First-principles data

- orthorhombic CsLi₂Sb (Pmmn, orthorhombic), (100) facet, 14.3 Å slab: PET-MAD-S 1.6 (machine-learned potential) surface energy γ 0.52 J/m2
- orthorhombic Pt₃Ni₅ (Cmmm, orthorhombic), Oᵢ⁰, supercell size: 32 atoms: r2SCAN meta-GGA N(E) within ~0.4 eV of E_F 0.986 states/eV per atom, spin polarization near E_F -61.63 %, highest spin moment of any atom 1.052 μ_B
- cubic Cs₂MnCl₆ (Fm3̄m, cubic), (110) facet, 3.6 Å slab: DFT (PBEsol) CBM depth below vacuum 4.85 eV
- triclinic Pt₂Pd₄GeSi₂ (P1, triclinic), Cu_Pt (3-fold site), sublattice concentration 1/6: HSE06 hybrid DFT (remark: doubtful: it includes the strain energy of another functional's geometry) substitution energy 0.82 eV